1. LaCoIn2Te (No. 123): r²SCAN+rVV10 occupied Te 5p band center relative to the Fermi level -2.55 eV
2. Yb3SbIBr2 (No. 123): r²SCAN+rVV10 occupied Sb 5p band center relative to the Fermi level -2.70 eV, I 5p electron count per atom (filled states) 5.1, occupied I 5p band center relative to the Fermi level -5.17 eV, Br 4p electron count per atom (filled states) 5.3, occupied Br 4p band center relative to the Fermi level -5.60 eV